Simulation summary

Formula; Space group; Theory; Shear modulus G [GPa]; Young's modulus E [GPa]
Hf4Mn2In5; No. 10; r2SCAN; 55; 138